Simulation summary

With r2SCAN, we obtain for an O atom (bonded to 1 In and 2 Ga at 1.84 to 2.18 Å) in low-density amorphous structure of InGaZnO4 at 4.75 grams per cubic centimetre (defect-free, quenched sample 3) (remark: such values missed their lab check; a learned potential made the glass) a ¹⁷O QCC (C_Q) of 5.79 MHz and a quadrupolar asymmetry of 0.16.